{"formula": "gas-phase reaction Rh(allyl)(C2H4)2 + H2 → RhH(C2H4)2 + propene", "xc": "CCSD(T)//PBE0-D3(BJ)", "remark": "not checked against measurements; the saddle lies below the separated products; oxidative addition wasn't searched", "activation enthalpy at 298 K (one step, from separated reactants) [kJ/mol]": 40.4}
{"formula": "gas-phase reaction Sc(NEtMe)3 + NH3 → Sc(NH2)(NEtMe)2 + HNEtMe", "xc": "ωB97M-V//PBE0-D3(BJ)", "remark": "not checked against measurements; the saddle lies below the separated products; the reactants first form a complex; the barrier from the reactants' complex may be much higher", "activation enthalpy at 298 K (one step, from separated reactants) [kJ/mol]": -58.5, "Gibbs energy of activation at 298 K and 1 bar (one step, from separated reactants) [kJ/mol]": -13, "Gibbs energy of activation at 500 K and 1 bar (one step, from separated reactants) [kJ/mol]": 19, "Gibbs energy of activation at 700 K and 1 bar (one step, from separated reactants) [kJ/mol]": 50}
{"formula": "the gas-phase reaction RhCp(chd) + NH3 → Rh(NH2)(chd) + CpH", "case": "chd: 1,3-cyclohexadiene", "xc": "ωB97M(2)//ωB97M-V", "remark": "not checked against measurements; the saddle lies below the separated products; the barrier from the reactants' complex may be much higher", "activation enthalpy at 298 K (one step, from separated reactants) [kJ/mol]": 176.1}
{"formula": "the gas-phase insertion Ti(CH3)Cl3 + SiH2 → Ti(SiH2CH3)Cl3", "xc": "CCSD(T)//ωB97X-D3(BJ)", "remark": "the same calculation in ωB97M-V missed its lab check on activation energies; its basis overbinds saddles with such heavy atoms, so the barrier is probably too low", "activation enthalpy at 298 K (from separated reactants, singlet path) [kJ/mol]": -0.9}
{"formula": "gas-phase reaction Sb(OEt)3 → SbH(OEt)2 + MeCHO", "xc": "PBE0-D3(BJ)", "remark": "not checked against measurements", "activation enthalpy at 298 K (one step) [kJ/mol]": 166.7, "activation entropy at 298 K and 1 bar (one step) [J/(mol K)]": -19}
{"formula": "the gas-phase reaction CH2C(OH)CHCO → CH2CCCO + H2O", "xc": "RPBE//PBE0-D3(BJ)", "remark": "the same calculation in ωB97M-V missed its lab check on main-group barriers", "activation enthalpy at 298 K (one step) [kJ/mol]": 228.0}
{"formula": "gas-phase reaction In(acac)3 + HF → InF(acac)2 + Hacac", "case": "acac: acetylacetonato", "xc": "ωB97M-V//PBE0-D3(BJ)", "remark": "not checked against measurements; the saddle lies below the separated products; the barrier from the reactants' complex may be much higher", "activation enthalpy at 298 K (one step, from separated reactants) [kJ/mol]": 7.5, "Gibbs energy of activation at 298 K and 1 bar (one step, from separated reactants) [kJ/mol]": 52, "Gibbs energy of activation at 500 K and 1 bar (one step, from separated reactants) [kJ/mol]": 84, "Gibbs energy of activation at 700 K and 1 bar (one step, from separated reactants) [kJ/mol]": 116}
{"formula": "the gas-phase reaction HfI4 + Si(NH2)(OSiH3)3 → Hf(NHSi(OSiH3)3)I3 + HI", "case": "second reactant: a molecular model of an amino group on oxide; surface modeled: silicon oxynitride", "xc": "PW6B95-D3(BJ)//ωB97X-D3(BJ)", "remark": "not checked against measurements; the saddle lies below the separated products; another of the model's groups binds in the highest saddle, which may lie too low", "activation enthalpy at 298 K (from separated reactants, singlet path) [kJ/mol]": -0.5}